Calculated properties

Within HSE06, O on C's site next to Sn on C's site in C (Fd-3m) (charge -1, spin 1/2, about C1 symmetry, nucleus: C with 4 C at 1.52 to 1.55 Å, 2.3 Å from the atom with the most spin) is found to have an isotropic ¹³C hyperfine coupling constant of 23.2 MHz, a dipolar part of the ¹³C hyperfine interaction, (A∥ − A_iso)/2 of 2.43 MHz, a spin density integrated over the atom's Voronoi cell of 0.021 electrons, a s contribution to the site's PAW-sphere spin magnetisation of 0.003 electrons and a p-orbital spin population in the atom's PAW sphere of 0.009 electrons.
Vanadium on the Si site adjacent to Cl on the C site in 4H-carborundum (#186) (4H polytype, charge -1, spin 3/2, on the hexagonal site of C and the hexagonal site of Si, about Cs symmetry, nucleus: C with 4 Si at 1.87 to 1.91 Å, 4.53 Å from the atom with the most spin, mean of 3 alike) was studied in r2SCAN on HSE06 geometries (remark: in a test radical the isotropic part was over 25% off the all-electron value), where its isotropic ¹³C hyperfine coupling constant equals 6.97 MHz and its dipolar part of the ¹³C hyperfine interaction, (A∥ − A_iso)/2 equals 0.59 MHz.